{"compound": "AlNbO4", "space_group": "P-4m2", "method": "r²SCAN", "volume [Å³ per atom]": 9.8}
{"compound": "ε-cobalt monosilicide", "system": "+1.5% equibiaxial strain in (111)", "method": "PBEsol", "lowest optical phonon at the zone centre (negative if imaginary) [cm⁻¹]": 195.8}
{"compound": "Ge5Si3", "space_group": "P3m1", "system": "-3.6% uniaxial strain along [0001]", "method": "PBE", "energy relative to the unstrained cell [meV/atom]": 14.33, "uniaxial stress, positive in tension [GPa]": -5.623}
{"compound": "GaB2N2P", "space_group": "P3m1", "method": "PBE", "hole mass (harmonic mean over directions) [m_e]": 0.381}